Calculated properties

H-passivated Ge(100)-2×1 with each dimer atom bonded to one H, reaction Ge-H* + PH2(tBu) → Ge-PH(tBu)* + H2 (PH2(tBu) = (tert-butyl)phosphine), surface cell area 1.28 nm² by r2SCAN+rVV10 -> H-H separation at the saddle point (bond formed in the reaction) 1.09 Å, d_TS(P–Ge) of the bond formed in the reaction 2.61 Å, d_TS(Ge–H) of the bond cleaved in the reaction 1.86 Å, d_TS(P–H) of the bond cleaved in the reaction 1.60 Å, minimum possible magnitude of the transition state's imaginary frequency 1176 cm⁻¹